First-principles data

With HSE06 on r²SCAN geometries, we obtain for a Zn atom (bonded to 4 O at 1.93 to 2.02 Å) in low-density a-InGaZnO4 (ρ = 4.75 g/cm³) (melt-quench model no. 3, without defects) (remark: such values missed their lab check; a learned potential made the glass) a quadrupole coupling C_Q of ⁶⁷Zn of -16.8 MHz.